DFT results

crystal; symmetry; case; method; remark; result; experimental value
MnSiO3; Pmma; -; rVV10; not the ground state; lowest optical phonon at the zone centre (negative if imaginary) -64.60 cm⁻¹; -
NaBe₄As₃; R3̄m; -; PET-OMat-S (machine-learned potential); without LO-TO splitting; highest zone-center phonon frequency 604 cm-1; -
Sn₂AsI; R3̄m; -; LDA; doubtful: it includes the strain energy of another functional's geometry; formation energy -0.3 eV/atom; -
NaAgTe; Cmme; -; HSE06; -; mean electron effective mass 0.39 m_e; -
TaMoVCrC2; P4mm; +1% uniaxial strain along [110]; HSE06; -; calculated band gap 0.0 eV; -
CdIn₂SnAs₄; I4̄2m; -; rev-vdW-DF2; -; calculated band gap 0.0 eV; -
ZrSn₂Se₆; C2/m; -; rVV10; -; formation energy -0.6 eV/atom; -
Heusler CeAu₂In; -; -; PBEsol; -; "mean Fermi velocity 2.056 10⁵ m/s; spin polarisation near the Fermi level 50.60 %; largest spin moment on one atom 0.392 μB"; -
CeSnO₄; P4/mmm; -4.5% biaxial strain in the (001) plane; WC; -; calculated smallest direct gap 1.151 eV; -
LaNi₃Cu₂; P6/mmm; +2.4% biaxial strain in the (0001) plane; r2SCAN; -; strain normal to the (0001) plane -1.617 %; -
rutile titania; P4₂/mnm; -; HSE12s; -; calculated band gap 3.8 eV; band gap 3.0 eV (rutile)
MoPd4; R-3m; +1.5% biaxial strain in the (0001) plane, other dimensions held; r2SCAN; -; "mean distance to the nearest neighbour 2.762 Å; shortest distance from Mo to its first shell of neighbours 2.734 Å; longest distance from Mo to its first shell of neighbours 2.805 Å"; -